With BLYP, we obtain for a neutral Ag vacancy defect (Vac(Ag)) in cubic AgIn2 (space group Fm-3m) (24-atom cell, Ag-rich) (remark: doubtful: it includes the strain energy of another functional's geometry) an energy of formation of -0.39 eV.
Calculations on a neutral Mg interstitial in BaMg11Zn (space group C2/m) (52-atom cell, from the pure elements) with r2SCAN+SOC (remark: doubtful: it includes the strain energy of another functional's geometry) yield an energy of formation of 1.15 eV.
Calculations on a neutral Ni vacancy in sigma-Ni2P2O7 (space group P21/c) (44-atom cell, from the pure elements) with BEEF-vdW (remark: not the ground state; doubtful: it includes the strain energy of another functional's geometry) yield an energy of formation of 3.14 eV.
With HSE06, we obtain for neutral Ti on the In site (Ti(In)) in tetragonal Hf2InNTi (space group P4/mmm) (30-atom cell, from the pure elements) (remark: doubtful: it includes the strain energy of another functional's geometry) an energy of formation of -0.18 eV.
Calculations on neutral Zn on the Zr site (Zn(Zr)) in trigonal Ni2PtZn3Zr3 (space group P31m) (27-atom cell, from the pure elements) with SOGGA (remark: doubtful: it includes the strain energy of another functional's geometry) yield an energy of formation of 1.70 eV.
Calculations on a neutral O vacancy defect (Vac(O)) (next to 2 Ta) in trigonal K3O9ScTa2 (space group P-3m1) (30-atom cell, from the pure elements) with HSE06 (remark: doubtful: it includes the strain energy of another functional's geometry) yield an energy of formation of -1.91 eV.
With r²SCAN, we obtain for neutral W on the Pd site (W(Pd)) (site 3 of 5) in tetragonal MnPd14W (space group P4/mmm) (32-atom cell, from the pure elements) an energy of formation of -0.14 eV.
With r2SCAN+SOC, we obtain for a neutral Ir vacancy defect (Vac(Ir)) in tetragonal ordered CaIrGe0.5Si0.5 (space group P4mm) (24-atom cell, from the pure elements) (remark: doubtful: it includes the strain energy of another functional's geometry) an energy of formation of 1.79 eV.
Calculations on a neutral Mo-on-Ta antisite (site 1 of 2) in Ta2WMoS8 (space group P3m1) (48-atom cell, from the pure elements) with PET-OMAD-S (machine-learned potential) (remark: doubtful: it includes the strain energy of another functional's geometry) yield an energy of formation of 0.37 eV.
With r2SCAN+SOC, we obtain for neutral Cu on the Pt site (Cu(Pt)) in tetragonal CuPd6Pt (space group P4/mmm) (32-atom cell, from the pure elements) an energy of formation of -0.20 eV.
With r²SCAN, we obtain for a neutral Sn vacancy defect (Vac(Sn)) in monoclinic In5Sn2 (space group C2/m) (28-atom cell, In-rich) an energy of formation of 0.09 eV.
Calculations on a neutral Y vacancy defect (Vac(Y)) (next to 12 Mg and 4 Y) in trigonal CaMg8Y3 (space group P3m1) (36-atom cell, from the pure elements) with PET-OMat-S (machine-learned potential) yield an energy of formation of 1.65 eV.
Calculations on a neutral O interstitial in BaAuSn (space group Imm2) (24-atom cell, from the pure elements) with PBEsol yield an energy of formation of -2.99 eV.
Calculations on neutral Mg on the Ni site (Mg(Ni)) (site 2 of 2) in tetragonal CuMg5Ni2O8 (space group P4/mmm) (32-atom cell, from the pure elements) with PBEsol (remark: doubtful) yield an energy of formation of -4.60 eV.
With r2SCAN+rVV10, we obtain for a neutral Pb vacancy defect (Vac(Pb)) in tetragonal As2Mg4P2Pb (space group P4/mmm) (36-atom cell, from the pure elements) (remark: doubtful: it includes the strain energy of another functional's geometry) an energy of formation of 2.61 eV.
Calculations on a neutral Li interstitial defect (Li(i)) in monoclinic CuIn5Se8 (space group C2) (28-atom cell, from the pure elements) with PBEsol+D3 (remark: doubtful: it includes the strain energy of another functional's geometry) yield an energy of formation of -0.80 eV.
With PBEsol, we obtain for a neutral Ru vacancy defect (Va(Ru)) in cubic RuV7 (space group Im-3m) (32-atom cell, Ru-rich) an energy of formation of 4.40 eV.
With r²SCAN, we obtain for a neutral Sc vacancy (site 2 of 3) in Y2Sc3InN6 (space group C2) (36-atom cell, from the pure elements) an energy of formation of 9.66 eV.
Calculations on a neutral La vacancy defect (Vac(La)) in monoclinic LaRhSi2 (space group P21/m) (32-atom cell, from the pure elements) with r²SCAN yield an energy of formation of 3.91 eV.
With PET-OMAD-S (machine-learned potential), we obtain for a neutral Si-on-Sn antisite (site 5 of 5) in Sn5Ge3Si4 (space group Pm) (24-atom cell, from the pure elements) an energy of formation of 0.03 eV.
With r²SCAN, we obtain for a neutral Sn vacancy (site 1 of 6) in Sn3Ge2 (space group Cm) (30-atom cell, Ge-rich) an energy of formation of 1.89 eV.
Calculations on a neutral Ga vacancy (site 1 of 3) in In3Ga3Al2Sb8 (space group Cm) (48-atom cell, from the pure elements) with PBEsol (remark: doubtful) yield an energy of formation of 1.66 eV.
Calculations on a neutral H interstitial defect (H(i)) in rhombohedral Ca2NiRh3 (space group R-3m) (24-atom cell, from the pure elements) with r²SCAN yield an energy of formation of -0.29 eV.
Calculations on a neutral Hf vacancy defect (Vac(Hf)) in orthorhombic Hf2IrO8W (space group Cmmm) (24-atom cell, from the pure elements) with BLYP (remark: doubtful: it includes the strain energy of another functional's geometry) yield an energy of formation of 8.00 eV.